Within r²SCAN, cleavage on the (10-10) plane of IrAl3 in P63/mmc (Na3As-type structure, a cut that shares one atomic plane's atoms between the two sides, with Al outermost on both sides) (remark: this cut was chosen for its relaxed work, and a flat one may break fewer bonds) is found to have a rigid separation energy (at a rigid opening of 0.15 Å) of 0.107 J/m², a rigid separation energy (at a rigid opening of 0.3 Å) of 0.352 J/m², a rigid separation energy (at a rigid opening of 0.45 Å) of 0.651 J/m², a rigid separation energy (at a rigid opening of 0.6 Å) of 0.960 J/m², a rigid separation energy (at a rigid opening of 0.8 Å) of 1.340 J/m² and a rigid separation energy (at a rigid opening of 1.05 Å) of 1.728 J/m².
Within r²SCAN, an O atom (bonded to 2 In, 1 Ga and 1 Zn at 1.98 to 2.30 Å) in amorphous multicomponent oxide with In, Ga and Zn cations in a mole ratio of 2:1:3 (melt-quench model no. 3, without defects) (remark: such values missed their lab check; a learned potential made the glass) is found to have a quadrupole coupling C_Q of ¹⁷O of -2.61 MHz and a field-gradient asymmetry η of 0.76.
One fluorine atom captured by a single vacancy in Nb in Im3̄m (fluorine with 5 Nb in its first coordination shell) was studied in RPBE on rescaled r2SCAN geometries (remark: not checked against measurements), where its binding energy of interstitial F to the vacancy (positive if they attract, without zero-point energy) equals 1.73 eV and its binding energy of interstitial F to the vacancy (positive if they attract, with zero-point energy from r2SCAN) equals 1.74 eV.
Within dielectric-dependent range-separated hybrid r2SCAN, Si on Ge's site in free-standing monolayer GeSe (puckered) (remark: an unsure charge correction; such values missed their lab check) is found to have a transition level above valence band (+2/+1) of -0.03 eV, a transition level below conduction band (+2/+1) of 2.69 eV, a transition level relative to the vacuum level (+2/+1) of -5.55 eV, a transition level above valence band (0/-2) of 2.20 eV, a transition level below conduction band (0/-2) of 0.45 eV and a transition level relative to the vacuum level (0/-2) of -3.31 eV.
Within ωB97M-V//r2SCAN+rVV10, the reaction O-H* + O-SbCl2* → (O)2SbCl* + HCl (later ligand exchange; following O-H* + SbCl3 → O-SbCl2* + HCl; the grafted Sb is bonded to one O of the surface) on amorphous SiO₂ with 4.1 OH/nm² (1.45 nm² slab cell) (remark: r2SCAN+rVV10 missed its lab check on barriers; one patch of a glass that a learned potential made) is found to have an activation barrier (largest rise from a minimum to a saddle) of 0.93 eV and a reverse barrier (largest rise from a minimum to a saddle) of 0.61 eV.
P on Si's site next to Ti on Si's site in beta-Si3N4 in P63/m (charge -2, C1 symmetry, further mode above the host's phonon bands: the only one, largest on an N with 2 Si as neighbours) was studied in r²SCAN, where its harmonic wavenumber equals 1219 cm-1.
dissociation of adsorbed WBr₅ into WBr₄* and Br* on Si-terminated WSi₂(112) (tetragonal phase) bearing 4.8 CH₃ per nm² (simulation cell of 1.24 nm² in the surface plane) was studied in optB88-vdW//rev-vdW-DF2 (remark: the same calculation in rev-vdW-DF2 missed its lab check on clean surfaces' barriers; the surface itself rearranges; the layer rearranges into a higher form than its reference, and a lower one may exist; any barrier to entering the layer is left out), where its energy of the transition state relative to the gas-phase reactant equals -0.55 eV.
The removal of one surface atom as TiCl4(g) on initially bare anatase TiO2(001), after replacing 3.1 O per nm² by 2 Cl each (1.28 nm² cell) was studied in RPBE//r2SCAN+rVV10 (remark: not checked against measurements; a rebuilt layer, which a real surface needn't reach; an upper bound; the starting surface has a lower form), where its removal energy (at the easiest site found, with any ligands taken from the surface) equals 0.57 eV.
a-In-Ga-Zn-O (In:Ga:Zn = 2:1:2) containing an O_i defect (at a site where it rests at charge 0 as a peroxide ion, with O bonded to Ga at 1.97 Å, In at 2.24 Å, and O bonded to Zn at 1.98 Å, Zn at 2.00 Å, Zn at 2.43 Å, Fermi level at the conduction band minimum, against ½O2) was studied in HSE06 (remark: a learned potential made the glass; not checked against measurements, and a related check on crystals missed; one site in one model; includes a lasting rearrangement of the glass), where its formation energy (charge 0) equals 0.80 eV.
Within r2SCAN+rVV10, a free-standing HfO₂ slab (parent phase: antipolar orthorhombic Pbca, orientation: (100), cation layers: 7) (pristine surface, indexed using lattice parameters 10.0, 5.2 and 5.0 Å) (remark: not checked against measurements) is found to have an effective coordination number in cation layer 7 (counted from the face with the higher vacuum level) of 5.4.
Within PBEsol on HSE06 geometries, a carbon–gallium defect pair (C_O–Ga_Zr) in monoclinic ZrO₂ in P2₁/c (charge 0, spin 1/2, on the O site with 3 Zr at a mean 2.09 Å, about C1 symmetry, nucleus: O with 4 Zr at 2.13 to 2.36 Å, 2.81 Å from the atom with the most spin) (remark: this charge is never the stable one) is found to have an isotropic ¹⁷O hyperfine coupling a of -8.95 MHz, an axial ¹⁷O hyperfine coupling b (A∥ = a + 2b) of -2.70 MHz, a quadrupole coupling eQVzz/h of ¹⁷O of -1.09 MHz and a net spin on the atom (in its Voronoi cell) of 0.021 electrons.
A Ti atom (in Cl2Ti; bonded to 2 Cl, and to 3 O of the surface) of the adsorbed product of the step O-H* + O-TiCl3* → (O)2TiCl2* + HCl (earlier: TiCl4 binds at O-H and loses Cl as HCl) on hydroxylated α-Al2O3(0001), with 15.3 bridging OH per nm² (coverage 0.73 per nm²) was studied in r2SCAN ΔSCF on r2SCAN+rVV10 geometries (remark: not checked against measurements; the product may have lower forms; less sure, as electrons probably drifted into a level that the hole pulls down; less sure for a transition metal in a compound), where its final-state (screening) part of the Ti 2p3/2 shift (relative to Ti bonded to 4 Cl in gaseous TiCl4) equals -1.03 eV.
the vapor-phase conversion of W(CH₃)₆ and AlH₃ into WH(CH₃)₅ and AlH₂(CH₃) by exchange of ligands was studied in PW6B95-D3(BJ)//ωB97X-D3(BJ) (remark: not checked against measurements), where its reaction enthalpy at 298 K equals -47.5 kJ/mol.
An O atom (bonded to 3 In and 1 Ga; 3.96 Å from the defect) at an O vacancy holding two H (charge 0; as two H on metals; the missing O was bonded to 2 In and 1 Ga; nearest metals Ga at 1.9 Å, In at 2.0 Å, In at 2.1 Å, In at 3.4 Å and In at 3.8 Å) in a-InGaO (In:Ga = 2:1) was studied in LAK on r2SCAN geometries (remark: such values missed their lab check; a learned potential made the glass; the structure isn't a minimum in HSE06; includes a lasting rearrangement of the glass; the sign means little, as η is near 1), where its quadrupole coupling C_Q of ¹⁷O equals -2.42 MHz.
Within rev-vdW-DF2, dissociation of adsorbed H₂O into OH* and H* on Al-terminated Ni₂Al₃(101̄1) (remark: not checked against measurements) is found to have a reaction energy (each species adsorbed separately) of -1.53 eV.
the surface step H₂* → 2 H* over mixed Al/Ni-terminated NiAl(110) carrying 8.5 CH₃ per nm² (simulation cell of 0.94 nm² in the surface plane) was studied in harmonic transition-state theory on r2SCAN+rVV10//rev-vdW-DF2 (remark: the same calculation in rev-vdW-DF2 missed its lab check on clean surfaces' barriers; DFT didn't follow the whole path), where its log10 of the forward rate constant in s⁻¹ (200 °C) equals 0.6, its log10 of the forward rate constant in s⁻¹ (300 °C) equals 2.3, its log10 of the forward rate constant in s⁻¹ (400 °C) equals 3.4, its log10 of the backward rate constant in s⁻¹ (300 °C, per site at unit coverages) equals 1.2 and its log10 of the reaction probability per collision from the gas (300 °C, if the layer doesn't block it) equals -9.5.